| compound | space group | system | theory | remark | result |
|---|---|---|---|---|---|
| bare Pt(111) | - | reaction butanal → C4H7O* + H* (by C-H scission), 1.07 nm² cell | RPBE//r2SCAN+rVV10 | r2SCAN+rVV10 missed its lab check on barriers; its electronic state is in doubt | activation barrier (from the adsorbed state) -0.03 eV; transition-state energy (relative to the separated reactants) 0.62 eV |
| α-In2Se3 homobilayer (both tetrahedrally coordinated sides at the outer surfaces) switching from AbBcA BaCcB to AbBcA CbAaC by interlayer sliding | - | compressed along the stacking direction at 0.5 GPa, stacking written bottom first, anions in caps | DFT-LDA | the same calculation in r2SCAN+rVV10 missed its lab check; a layer's own planes slip at some shifts, so it may keep its form only by symmetry | width of a shear domain wall (Frenkel-Kontorova model) 2.74 nm |
| dinickel silicide | Pnma, #62 | O bound to the Ni vacancy, symmetry-distinct Ni site of lowest energy, 2 O–Si and 2 O–Ni contacts | r²SCAN | - | Bader charge of O -1.58 e; Bader volume of O 10.2 Å³ |
| bond scission of adsorbed CH3C(CH2)NH2 that gives CH2C(CH2)NH2* and H* on copper (111) | - | - | r2SCAN+rVV10//rev-vdW-DF2 | the same calculation in rev-vdW-DF2 missed its lab check | activation barrier from the adsorbed reactant 1.03 eV; energy of the transition state relative to the gas-phase reactant -0.04 eV |
| Cl-doped Ta(110) (one substitutional dopant, site 4.6 Å below the surface) | - | Cl moves off-site on relaxation | rev-vdW-DF2 | this method missed its lab check on pure metals | substitution energy (Cl taken from gaseous HCl minus ½ H2, Ta returned to solid Ta) 2.17 eV |
| splitting of surface-bound MoNF5 into surface-bound MoF5 and one nitrogen adatom on the (001) face of beta-Mo2N terminated by molybdenum and nitrogen | - | - | optB88-vdW//rev-vdW-DF2 | the same calculation in rev-vdW-DF2 missed its lab check | activation barrier from the adsorbed reactant 0.68 eV |
| uncovered (110) face of molybdenum | - | surface Mo atom (bonded to 10 Mo, and to C and Al of the adsorbate; 0.2 Å above the adsorbate-free surface's top heavy atom) beside the adsorbed product of the step AlMe3 → AlMe2* + Me*, adsorbate coverage of 0.89 per nm² | r2SCAN on r2SCAN+rVV10 geometries | the product may have lower forms | Bader charge of Mo (ground state) 0.19 e; Bader charge of Mo (with the core hole, counting its charge) -0.27 e |
| zinc-blende silicon carbide | - | Ga hopping between interstitial positions, path: the lowest for long-range travel, charge +3 | GGA-PBEsol | not checked against measurements | migration barrier 2.60 eV |